Calculated properties

MgNi3Rh3P4 (No. 187), (0001) facet | r2SCAN (remark: on the MgRh3P side of (0001), next to Rh) | r²SCAN barrier height E_b for dissociative chemisorption of gaseous CH4: 0.848 eV | E_a(CH4* dissociation, r2SCAN): 1.03 eV | transition-state (TS) energy for CH4 splitting at the r2SCAN level: 0.85 eV
TbMgNi (No. 63), (010) facet | r2SCAN (remark: on (010), next to Mg) | r²SCAN barrier height E_b for dissociative chemisorption of gaseous CH4: 1.823 eV | transition-state (TS) energy for CH4 splitting at the r2SCAN level: 1.82 eV